Within r²SCAN+U, CoFe4AlO8 [P-1] is found to have an enthalpy of formation of -1.9 eV/atom.

Within r2SCAN, Ba8(O2)9 [Immm] is found to have an enthalpy of formation of -1.9 eV/atom.

CeHf3N5 [Cmcm] was studied in PBE, where its enthalpy of formation equals -1.6 eV/atom.

Within r²SCAN+rVV10, RbRh2VSe6 [C2/m] is found to have an enthalpy of formation of -0.7 eV/atom.

Pt2B [P4_1] (spin-paired calculation) was studied in r2SCAN, where its enthalpy of formation equals -0.3 eV/atom.

Li2MnFeO4 [P2/m] was studied in r²SCAN+U, where its enthalpy of formation equals -2.0 eV/atom.

Within PBE, VCo3B2 [P6/mmm] is found to have an enthalpy of formation of -0.2 eV/atom.

Rb3Au2 [P4/mbm] was studied in r2SCAN, where its enthalpy of formation equals -0.3 eV/atom.

Within r2SCAN, La2Ni9Zn2Al6 [R-3m] is found to have an enthalpy of formation of -0.5 eV/atom.

LiPdSi [P4/nmm] was studied in r2SCAN, where its enthalpy of formation equals -0.5 eV/atom.

LiIn [P6_3/mmc] was studied in r2SCAN, where its enthalpy of formation equals -0.3 eV/atom.

Within r²SCAN+rVV10, ordered Hg0.8Cd0.2O [C2] is found to have an enthalpy of formation of -0.6 eV/atom.